Calculated properties

Q: What does AM05 give for YZn2Ga2 [I4/mmm, no. 139] (P = 4.5 GPa)?
A: The volume is 16.8 Å³/atom.